Calculated properties

Task: estimate the PET-OMat-S (machine-learned potential) result for the neutral Vac$_\text{W}$ defect (site 1 of 2) in Co3 Ru3 W2 (P$\bar{6}$m2, #187) (pure-element reservoirs, 24-atom supercell).
Answer: defect formation enthalpy ΔH$_f$ 3.33 eV

Q: What does vdW-DF2 give for the (110) surface of Mg4AgGa5 (P4/mmm) (6.3 Å film)?
A: The vacuum work function is 4.17 eV.

Q: What does LDA give for the Ag8 Mg1 Sn2(110) surface (C2/m, #12) (film 7.9 angstroms in thickness) (remark: doubtful: it includes the strain energy of another functional's geometry)?
A: The E$_{surf}$ is 1.21 J m⁻².

Q: What does r2SCAN+D3(BJ)-ATM give for the Cu2 S3 Zr1(110) surface (C2/m, #12) (film 10.9 angstroms in thickness)?
A: The electron affinity χ is 4.60 eV.

Q: What does PBEsol give for the ordered InP$_{0.5}$As$_{0.5}$(100) surface (Pmn2$_1$, #31) (film 8.5 angstroms in thickness)?
A: The ionization potential is 5.06 eV.

Q: What does SevenNet-l3i5 (machine-learned potential) give for In1 Sb1 Sn2 (I$\bar{4}$2d, #122)?
A: The ΔE$_f$ is 0.11 eV per atom.

Q: What does HSE06 give for the strontium orthosilicate(100) surface (P2$_1$/m, #11) (film 10.4 angstroms in thickness)?
A: The E$_{surf}$ is 0.65 J m⁻².

Task: estimate the TM result for the neutral Vac$_\text{Al}$ defect in Al1 Ca3 Mg2 (Cmmm, #65) (pure-element reservoirs, 36-atom supercell) (remark: doubtful: it includes the strain energy of another functional's geometry).
Answer: defect formation enthalpy ΔH$_f$ 0.71 eV

Q: What does PBEsol+D3(BJ) give for the As$_\text{Se}$ defect in S1 Se1 Si1 (Cmmm, #65) (1 in every 16 substituted)?
A: The M$_{tot}$ per cell is 1 μ_B and the largest local magnetic moment (spin contribution) is 0.657 μ_B.

Q: What does HISS give for the hexagonal perovskite cesium vanadium trichloride(10$\bar{1}$0) surface (film 12.4 angstroms in thickness) (remark: not the ground state)?
A: The ionization potential is 5.07 eV.

Q: What does LDA give for FeNiSe4 (P21/c)?
A: The total magnetic moment per atom is 0.00 μB per atom.

Task: estimate the HSE06 result for β-Na2ThF6 (10-10) (5.2 Å film).
Answer: mean distance to the closest neighbouring atom 2.252 angstrom, z$_{max}$ − z$_{min}$ of the slab's atomic positions 3.600 angstrom and smallest interatomic separation 2.170 angstrom